1. amorphous In-Zn-O with In:Zn = 2:1, In atom (with a share of the trapped electrons; neighbours O at 2.17, 2.22, 2.22, 2.25 and 2.64 Å; nearest metal In at 2.83 Å; 5.46 Å from the defect) at interstitial H (charge -1; as a hydroxyl; nearest metals Zn at 2.4 Å, In at 2.6 Å, In at 2.7 Å, Zn at 2.8 Å and In at 2.9 Å): HSE06 on r2SCAN geometries (remark: such values missed their lab check, which had only other elements; a learned potential made the glass; it may ionize in a larger cell; metals trap two of the electrons, and in HSE06 such forms are almost never as stable as charge +1; includes a lasting rearrangement of the glass) ¹¹⁵In quadrupolar coupling constant C_Q 211 MHz, electric field gradient asymmetry parameter 0.84
2. amorphous 4:1:1 indium-gallium-zinc oxide, In atom (bonded to 6 O; 3.64 Å from the defect) at an O vacancy holding one H (charge -1; as H on metal; the missing O was bonded to 3 In and 1 Zn; nearest metals In at 1.9 Å, Zn at 2.2 Å, In at 2.3 Å, In at 2.5 Å and Ga at 3.2 Å): HSE06 on r2SCAN geometries (remark: such values missed their lab check, which had only other elements; a learned potential made the glass; it may ionize in a larger cell; metals trap two of the electrons, and in HSE06 such forms are almost never as stable as charge +1) ¹¹⁵In quadrupolar coupling constant C_Q 307 MHz